Simulation summary

We ran PBEsol on an ordered alloy with Ca on 1 of 16 Ru sites in Ru (P63/mmc) (neutral Ru15Ca cell of symmetry P-6m2, in tension along [0001], other stresses relaxed) and found that its Cauchy stress at 15% tensile strain is 30.6 GPa, its Cauchy stress at 17.5% tensile strain is 30.6 GPa, its Cauchy stress at 20% tensile strain is 30.0 GPa and its Cauchy stress at 22.5% tensile strain is 29.0 GPa.

We ran RPBE on AlAs (F-43m) (under a constant hydrostatic pressure of 4 GPa, in tension along [100], other stresses relaxed, stress and strain counted from the hydrostatic state) and found that its Cauchy stress at 1% tensile strain is 0.75 GPa, its Cauchy stress at 2.5% tensile strain is 1.93 GPa, its Cauchy stress at 5% tensile strain is 4.07 GPa, its Cauchy stress at 7.5% tensile strain is 6.37 GPa, its Cauchy stress at 10% tensile strain is 8.77 GPa and its Cauchy stress at 12.5% tensile strain is 11.2 GPa.

When zirconium mononitride (Fm$\bar{3}$m) (tensile axis ∥ [221], all other σ$_{ij}$ = 0) is calculated with PBEsol, the Cauchy stress at 15% tensile strain is 42.2 GPa, the Cauchy stress at 17.5% tensile strain is 45.8 GPa, the Cauchy stress at 20% tensile strain is 48.2 GPa, the Cauchy stress at 22.5% tensile strain is 50.1 GPa, the Cauchy stress at 25% tensile strain is 51.5 GPa and the Cauchy stress at 27.5% tensile strain is 52.1 GPa.

When silicon carbide (P6$_{3}$mc) (6H polytype, [10$\bar{1}$0] uniaxial tension, all other stress components zero) is calculated with PBEsol, the Cauchy stress at 15% tensile strain is 50.1 GPa, the Cauchy stress at 17.5% tensile strain is 52.2 GPa and the Cauchy stress at 20% tensile strain is 51.1 GPa.

We ran PBEsol on Al3Sc (Pm-3m) (L12 structure, in uniaxial strain normal to (100), lateral lattice held) and found that its Cauchy stress at 1.2% tensile strain is 2.27 GPa, its Cauchy stress at 3% tensile strain is 5.39 GPa, its Cauchy stress at 6% tensile strain is 9.63 GPa, its Cauchy stress at 9% tensile strain is 12.8 GPa and its Cauchy stress at 12% tensile strain is 14.5 GPa.

When zirconium diboride (P6/mmm) (AlB$_{2}$-type phase, stretched in the [2$\bar{1}$$\bar{1}$0] direction under uniaxial stress conditions) is calculated with r2SCAN, the Cauchy stress at 1% tensile strain is 5.28 GPa, the Cauchy stress at 2.5% tensile strain is 12.6 GPa, the Cauchy stress at 5% tensile strain is 23.5 GPa, the Cauchy stress at 7.5% tensile strain is 32.7 GPa and the Cauchy stress at 10% tensile strain is 40.3 GPa.

When an ordered alloy with Bi on 1 of 16 W sites in W (Im-3m) (neutral W15Bi cell of symmetry Pm-3m, in tension along [100], other stresses relaxed) is calculated with PBEsol, the Cauchy stress at 1% tensile strain is 3.02 GPa, the Cauchy stress at 2.5% tensile strain is 7.13 GPa, the Cauchy stress at 5% tensile strain is 12.9 GPa, the Cauchy stress at 7.5% tensile strain is 17.2 GPa, the Cauchy stress at 10% tensile strain is 20.0 GPa and the Cauchy stress at 12.5% tensile strain is 20.9 GPa.

When platinum dialuminide (Fm$\bar{3}$m) (CaF2-type, uniaxial tensile stress along [111] superimposed on a fixed hydrostatic pressure of 4 GPa, other stresses relaxed, stress and strain measured from the pressurized state) is calculated with r2SCAN (remark: past the first instability in r2SCAN), the Cauchy stress at 30% tensile strain is 21.5 GPa, the Cauchy stress at 32.5% tensile strain is 21.9 GPa, the Cauchy stress at 33.8% tensile strain is 22.1 GPa, the Cauchy stress at 35% tensile strain is 22.0 GPa, the Cauchy stress at 36.2% tensile strain is 21.2 GPa and the Cauchy stress at 37.5% tensile strain is 20.0 GPa.

When titanium aluminide (P4/mmm) (L10 phase, relaxed tension in the [101] direction) is calculated with PBEsol, the Cauchy stress at 13.6% tensile strain is 13.0 GPa, the Cauchy stress at 15% tensile strain is 12.9 GPa and the Cauchy stress at 17.5% tensile strain is 10.9 GPa.

We ran PBEsol on cadmium sulphide (F$\bar{4}$3m) (tensile axis ∥ [100], all other σ$_{ij}$ = 0) and found that its Cauchy stress at 1% tensile strain is 0.29 GPa, its Cauchy stress at 2.5% tensile strain is 0.75 GPa, its Cauchy stress at 5% tensile strain is 1.61 GPa, its Cauchy stress at 7.5% tensile strain is 2.63 GPa, its Cauchy stress at 10% tensile strain is 3.74 GPa and its Cauchy stress at 12.5% tensile strain is 4.99 GPa.

When molybdenum disulphide (P6$_{3}$/mmc) (2H polytype, [10$\bar{1}$0] uniaxial tension, all other stress components zero) is calculated with optB88-vdW, the Cauchy stress at 30% tensile strain is 23.4 GPa.

When nickel germanide (Pnma) (MnP-type, b < a < c, uniaxial tension along [100], all other stress components relaxed) is calculated with RPBE, the Cauchy stress at 1% tensile strain is 0.91 GPa, the Cauchy stress at 2.5% tensile strain is 1.57 GPa, the Cauchy stress at 5% tensile strain is 3.38 GPa, the Cauchy stress at 7.5% tensile strain is 4.79 GPa, the Cauchy stress at 10% tensile strain is 5.61 GPa and the Cauchy stress at 12.5% tensile strain is 6.65 GPa.